DFT results

Crystal & System & Method & Remark & Result \\
\hline
atomic O coadsorbed with 3.7 preadsorbed CHC per nm² on Rh(211) & surface cell area 1.07 nm² & optB88-vdW//rev-vdW-DF2 & the same calculation in rev-vdW-DF2 missed its lab check on clean surfaces & E_f (vs. H2O(g), H2(g)) 0.38 eV; E_ads − E_ads(clean surface), positive if weaker 0.34 eV \\
NH2NH adsorbed on Ir(211) with a precoverage of 1.8 CH2CHCH2 nm⁻² & surface cell area 1.09 nm² & optB88-vdW//rev-vdW-DF2 & the same calculation in rev-vdW-DF2 missed its lab check on clean surfaces & E_f (vs. NH3(g), H2(g)) 0.36 eV; E_ads − E_ads(clean surface), positive if weaker 0.26 eV \\
hydrogen adatom on hydrogen-precovered ruthenium (10-15) (11.8 × 10¹⁴ preadsorbed atoms/cm²) & surface cell area 1.69 nm² & RPBE//rev-vdW-DF2 & the same calculation in rev-vdW-DF2 missed its lab check on clean surfaces & formation energy w.r.t. H2 gas -0.15 eV \\
O at an interstitial site near the interface between (11-20)-oriented 4H-SiC and its SiO2 overlayer & 1.7 Å into the 4H-SiC from interface 2, bonded to 3 Si at charge +2, bonded to 1 C + 1 Si at charge -2, Fermi level at the VBM of 4H-SiC, against O2 molecules & r²SCAN & one site in one model; includes a wider rearrangement of the stack; the defect moves or rebonds away from this site; not checked against measurements & formation energy, charge state +1 -1.64 eV \\
Cu(CH3N(CH3)CH2C(CH3)O)(dmap) adsorbed on Al/Cu-terminated θ-CuAl2(101) & dmap: 1-dimethylamino-2-propoxide & optB88-vdW//rev-vdW-DF2 & the same calculation in rev-vdW-DF2 missed its lab check; a bond is so stretched that an adsorbate may be little more than its pieces & formation energy w.r.t. Cu(s) + CH4(g) + H2O(g) + NH3(g) + H2(g) 6.82 eV \\
NH2/Mo(110) with 2.3 acac nm⁻² preadsorbed & 1.75 nm² cell, acac: acetylacetonate & rev-vdW-DF2 & this method missed its lab check on clean surfaces; the layer rearranges into a lower form than its reference & E_f (vs. NH3(g), H2(g)) -1.07 eV \\
CH3N(CH2)CH3 adsorbed on the Al-terminated NiAl(100) surface & - & optB88-vdW//rev-vdW-DF2 & the same calculation in rev-vdW-DF2 missed its lab check & E_f [CH4(g)/NH3(g)/H2(g) reference] 1.15 eV \\